Calculations on Ir9La2Y (R-3m) with r²SCAN yield an imaginary part of the interband dielectric function at 3 eV of 18 and an imaginary part of the interband dielectric function at 5 eV of 9.6. With r²SCAN, we obtain for Nb2Rh2Ti3 (I4/mmm) an imaginary part of the interband dielectric function at 3 eV of 19 and an imaginary part of the interband dielectric function at 5 eV of 12. With r²SCAN, we obtain for Ca3Ge7Ni2 (Cmmm) an imaginary part of the interband dielectric function at 3 eV of 16 and an imaginary part of the interband dielectric function at 5 eV of 7.1. Calculations on MgPtSr2 (Cmcm) with r²SCAN yield an imaginary part of the interband dielectric function at 3 eV of 4.9 and an imaginary part of the interband dielectric function at 5 eV of 2.9. With r²SCAN, we obtain for Ba2SrGe2 (C2/c) an imaginary part of the interband dielectric function at 3 eV of 12 and an imaginary part of the interband dielectric function at 5 eV of 4.0. With r²SCAN, we obtain for AlNiSc2 (P4/mmm) an imaginary part of the interband dielectric function at 3 eV of 14 and an imaginary part of the interband dielectric function at 5 eV of 9.3. With r²SCAN, we obtain for AlGa5Y (P4/mmm) an imaginary part of the interband dielectric function at 3 eV of 11 and an imaginary part of the interband dielectric function at 5 eV of 4.3. Calculations on Ga2Ni4YZr (P-6m2) with r²SCAN yield an imaginary part of the interband dielectric function at 0.5 eV of 78, an imaginary part of the interband dielectric function at 0.75 eV of 37, an imaginary part of the interband dielectric function at 1 eV of 18, an imaginary part of the interband dielectric function at 1.25 eV of 19, an imaginary part of the interband dielectric function at 1.5 eV of 22 and an imaginary part of the interband dielectric function at 2 eV of 15. With r²SCAN, we obtain for Ge4Na3Pt4 (I-43m) an imaginary part of the interband dielectric function at 3 eV of 12 and an imaginary part of the interband dielectric function at 5 eV of 5.5. With r²SCAN, we obtain for NdCo2B2 (P21/c) an imaginary part of the interband dielectric function at 3 eV of 10 and an imaginary part of the interband dielectric function at 5 eV of 8.4. Calculations on Ir2La3Si4 (C2/m) with r²SCAN yield an imaginary part of the interband dielectric function at 3 eV of 13 and an imaginary part of the interband dielectric function at 5 eV of 9.5. Calculations on SrIr2SnSb (P4/nmm) with r²SCAN yield an imaginary part of the interband dielectric function at 3 eV of 7.5 and an imaginary part of the interband dielectric function at 5 eV of 6.4. Calculations on Ge2In3PtSr3 (P-62m) with r²SCAN yield an imaginary part of the interband dielectric function at 3 eV of 14 and an imaginary part of the interband dielectric function at 5 eV of 5.3. With r²SCAN, we obtain for Al5CaCuPt (Imm2) an imaginary part of the interband dielectric function at 3 eV of 17 and an imaginary part of the interband dielectric function at 5 eV of 5.2. Calculations on Fe2Sc3Zn (P4/mmm) with r²SCAN yield an imaginary part of the interband dielectric function at 0.5 eV of 40, an imaginary part of the interband dielectric function at 0.75 eV of 30, an imaginary part of the interband dielectric function at 1 eV of 28, an imaginary part of the interband dielectric function at 1.25 eV of 21, an imaginary part of the interband dielectric function at 1.5 eV of 19 and an imaginary part of the interband dielectric function at 2 eV of 14. With r²SCAN, we obtain for LaIrPtIn5 (Imm2) an imaginary part of the interband dielectric function at 3 eV of 15 and an imaginary part of the interband dielectric function at 5 eV of 7.6.